DFT (LDA) gives the sodium aluminum iodide NaAlI4 in I-4 a minimum optical phonon frequency ω_min at the Γ point (imaginary modes negative) of 23.50 1/cm.
PET-OMat-S (machine-learned potential) gives YAlSn intermetallic in P-6m2 (fixed LaAlSn cell) a minimum optical phonon frequency ω_min at the Γ point (imaginary modes negative) of -60.18 1/cm.
hybrid DFT (HSE06) gives LaPtIn3 intermetallic in I4mm (biaxially strained by +2% in the (001) plane) a minimum optical phonon frequency ω_min at the Γ point (imaginary modes negative) of 34.00 1/cm.
DFT (PBEsol) predicts that SnGe5S2Te4 in Cm has a minimum optical phonon frequency ω_min at the Γ point (imaginary modes negative) of 43.41 1/cm.
DFT (r2SCAN) gives VRuCoSi3 in R3m (at 12 GPa) a minimum optical phonon frequency ω_min at the Γ point (imaginary modes negative) of 167.1 1/cm.
hybrid DFT (HSE06) predicts that Ni5SiAs in P4/mmm (+1% uniaxial deformation along [001], cell otherwise fixed) has a minimum optical phonon frequency ω_min at the Γ point (imaginary modes negative) of 139.4 1/cm.
DFT (r2SCAN) predicts that Cu2InMnSe4 in I-42m has a minimum optical phonon frequency ω_min at the Γ point (imaginary modes negative) of 61.75 1/cm.
HSE12 predicts that SrIr5 intermetallic in P6/mmm has a minimum optical phonon frequency ω_min at the Γ point (imaginary modes negative) of -102.8 1/cm.